Compound & Space group & Case & Method & Calculated band gap [eV] & measured \\
\hline
cubic MoFeCoPb & F-43m & at the lattice parameters of CrFeCoPb & hybrid DFT (HSE06) & 0.00 & - \\
tetragonal ordered In0.5Ga0.5P & P-4m2 & 2/2 SL & hybrid DFT (HSE06) & 1.86 & In0.5Ga0.5P (alloy, F-43m): band gap 1.9 eV (298 K, direct, disordered, lattice-matched to GaAs, spectroscopic ellipsometry) \\